Formula; Symmetry; Theory; Result
Ti3Ga2; P4/mbm; r2SCAN; heat of formation -0.47 eV/atom
Ba₃Ga₃Si; Imm2; r2SCAN; "V_zz at the Si nucleus -1.23 ×10²¹ V/m²; (V_xx − V_yy)/V_zz at the Si site 0.49"
La₂MgCo₂; Cmmm; r2SCAN; "d ln M/d ln V 0.79; bulk modulus 42.1 GPa"
CaTaRh; P4/nmm; r2SCAN; "unscreened free-carrier plasma energy ħω_p 4.00 eV; lowest principal unscreened plasma frequency 1.66 eV; energy of the lowest plasmon mode 13.01 eV; solar absorptivity of the opaque material 53 %; visible transmittance T_vis at a film thickness of 10 nm 31 %; spectral extent of optical hyperbolicity 0.06 eV"
Mg₂ZrPt₅; I4/mmm; r2SCAN; "avg. Bader vol. (Mg) 5.1 Å^3; avg. Bader vol. (Zr) 11.7 Å^3; avg. Bader vol. (Pt) 21.0 Å^3"
Pd₈AuSn₆; R3̄; r2SCAN; DOS at E_F with SOC 0.38 per eV per atom
Y₃Cu₈In; R3m; r2SCAN; "mean atoms-in-molecules (AIM) charge on Y 1.54 e; mean atoms-in-molecules (AIM) charge on Cu -0.56 e; mean atoms-in-molecules (AIM) charge on In -0.18 e"
Ca₂Pt₃AlGe₄; P4̄m2; r2SCAN; "occupation n_4p per Ge atom 3.1; band center ε_4p − E_F of occupied Ge states -3.72 eV"
Zr₃Au₂Al₄; C2/m; r2SCAN; "mean atoms-in-molecules (AIM) charge on Zr 1.34 e; mean atoms-in-molecules (AIM) charge on Au -2.71 e; mean atoms-in-molecules (AIM) charge on Al 0.35 e"
MgRh₃Ir₂; C2/m; r2SCAN; "unscreened free-carrier plasma energy ħω_p 5.21 eV; lowest principal unscreened plasma frequency 3.03 eV; plasmonic figure of merit −ε′/ε″ at 633 nm 0.56; solar absorptivity of the opaque material 25 %; visible transmittance T_vis at a film thickness of 10 nm 12 %; spectral extent of optical hyperbolicity 0.00 eV"
Rb₂SiTe₂Se; C2/m; r2SCAN + spin-orbit coupling; "spin splitting of the valence band 0.00 meV; valence-band linear Rashba/Dresselhaus spin-splitting coefficient 0.00 eV Å; energy separation of the spin-split conduction bands 0.00 meV; conduction-band spin-splitting constant α 0.00 eV Å"
HfZrNiRh; F-43m; r2SCAN; "occupation n_5d per Hf atom 2.9; band center ε_5d − E_F of occupied Hf states -2.88 eV; occupation n_4d per Zr atom 3.1; band center ε_4d − E_F of occupied Zr states -2.81 eV; occupation n_3d per Ni atom 8.8; band center ε_3d − E_F of occupied Ni states -2.16 eV"
Rb₂TlMn₂Cl₇; I4/mmm; HSE06; "calculated E_g (direct) 5.42 eV; calculated band gap in the presence of spin-orbit coupling 4.96 eV"
Sr2CrSbO6; P21/c; HSE06; calculated E_gap 3.42 eV
Sr₂MnHfS₅; Cmc2₁; r2SCAN; "max. atomic-sphere spin moment m_s 4.03 Bohr magnetons; min E(other magnetic orders) − min E(altermagnetic orders) -59 meV per magnetic atom"
Ca₃Fe₂O₇; Cmc2₁; r2SCAN+U; "d ln M/d ln V 0.19; bulk modulus 147 GPa"
Y₅ScP₆; C2/m; r2SCAN; bulk modulus 91 GPa
LaEuCuS₃; Pnma; r2SCAN; saturation magnetization 0.62 T
Ca₂NiIr₄Ge₃; P4̄m2; r2SCAN; "occupation n_4p per Ge atom 3.0; band center ε_4p − E_F of occupied Ge states -4.13 eV"
C₁₆H₁₃Br₂ClN₂O₃; P2₁; r2SCAN+rVV10; average electron effective mass 9.40 m_0
Ti2CoIr; P4/mmm; r2SCAN; "d ln M/d ln V 0.77; bulk modulus 201 GPa"
Sc₃TiRu₄; P4/mmm; r2SCAN; "nearest-neighbour Ti–Ru distance 2.67 Å; nearest-neighbour Sc–Ru distance 2.74 Å"
Sn4OF6; P212121; r2SCAN; "C11 26.1 GPa; C12 10.7 GPa; C13 7.5 GPa; C22 21.4 GPa; C23 4.0 GPa; C33 27.6 GPa"
C₁₈H₁₄N₄O₂S; P1̄; r2SCAN+rVV10; "avg. Bader vol. (C) 9.9 Å^3; avg. Bader vol. (H) 6.2 Å^3; avg. Bader vol. (O) 16.3 Å^3; avg. Bader vol. (N) 12.4 Å^3; avg. Bader vol. (S) 23.7 Å^3"